BaIrPdO6 (P312) by DFT (PBEsol) => unit-cell parameter a 5.231 angstrom, lattice parameter c 5.656 angstrom, density ρ 6.590 g/cm³, average nearest-neighbor distance 2.017 angstrom, minimum interatomic distance 1.932 angstrom
Sr2H3B5O11 (C2), neutral H vacancy (1-fold site), 42-atom cell by hybrid DFT (HSE06) => mean outward displacement of first-shell atoms from the defect site 0.220 angstrom, maximum host-atom displacement 0.360 angstrom